Simulation summary

compound & symmetry & case & functional & remark & perpendicular strain ε$_⊥$ along the (001) normal [%] \\
\hline
F₇K₂Mn₂Rb & I4/mmm, #139 & +0.5% biaxial strain in the (001) plane & DFT (PBE) & not the ground state & -0.409 \\